HfBr<sub>4</sub>* + H* -> HfBr<sub>3</sub>* + HBr* on Hf/N-terminated HfN (100)
functional: r²SCAN+rVV10//rev-vdW-DF2
remark: the same calculation in rev-vdW-DF2 missed its lab check; freeing the products takes more than this barrier; a reactant or product has no intact minimum
activation barrier from reactants adsorbed at infinite separation: 3.64 eV

reaction Al(CH3CH(CH2)CH3)* + H* → Al* + CH3CH(CH3)CH3* on Al-terminated D023-ZrAl3(110)
functional: optB88-vdW//rev-vdW-DF2
remark: the same calculation in rev-vdW-DF2 missed its lab check
activation barrier from reactants adsorbed at infinite separation: 1.88 eV

reaction NH<sub>3</sub>* + O* → NH<sub>2</sub>* + OH* on the Rh(100) surface
functional: rev-vdW-DF2
remark: this method missed its lab check; the barrier may be too low, as DFT didn't follow the whole path
activation barrier from reactants adsorbed at infinite separation: 0.51 eV

reaction IrCp(CO)2* + H* → Ir(CO)2* + CpH* on Ir(211) precovered with 5.5 H per nm², simulation cell of 1.82 nm² in the surface plane
functional: optB88-vdW//rev-vdW-DF2
remark: the same calculation in rev-vdW-DF2 missed its lab check on clean surfaces' barriers; an adsorbate's ring lies on the surface, and has nearly left its metal; the barrier may be too low, as DFT didn't follow the whole path; only an estimate, as no saddle converged
activation barrier from reactants adsorbed at infinite separation: 1.02 eV